DFT results

Calculations on a Zn atom (bonded to 4 O at 1.89 to 1.95 Å) in amorphous InGaZnO4 (defect-free, quenched sample 1) with r2SCAN (remark: such values missed their lab check; a learned potential made the glass) yield a ⁶⁷Zn quadrupole coupling constant (C_Q) of -11.8 MHz and a η_Q of 0.82.